Computed values

We ran r2SCAN+rVV10 on a Si atom (in a molecule with no bond to the surface; bonded to O and 3 C) of intact adsorbed SiMe3(OMe) on OH/H-terminated Si(100)-(2×1) (one of each per dimer, all OH on the same side of the dimer row) (surface coverage 0.85 nm⁻²) (remark: the surface is metastable, as it has a lower form) and found that its internuclear distance of the silicon-oxygen bond is 1.69 Å, its shortest Si–C bond is 1.85 Å, its maximum bond distance r_max(Si–C) is 1.86 Å and its height relative to the topmost heavy atom of the surface before adsorption is 2.8 Å.
When Si on Hf's site next to a vacancy of Hf in HfO2 [Pca21] (charge -4, C1 symmetry) is calculated with HSE06 at r2SCAN's lattice, the d_min(Si–O) at the defect is 1.580 Å.
We ran r2SCAN+rVV10 on a surface Si atom (bonded to 2 O and N, and to C of the adsorbate; 1.7 Å below the adsorbate-free surface's top heavy atom) beside reacted CO (turned into CH2NO (with NH2 from the slab, on Si)) on amorphous Si2N2O terminated with 1.7 NH2, 3.4 OH and 3.4 NH per nm² (surface coverage 0.85 nm⁻²) (remark: one small patch, and a learned potential made the glass; the surface is metastable, as it has a lower form; other products may be lower) and found that its internuclear distance of the silicon-oxygen bond is 1.63 Å, its internuclear distance of the silicon-nitrogen bond is 1.71 Å and its Si–C bond length to the adsorbate is 1.91 Å.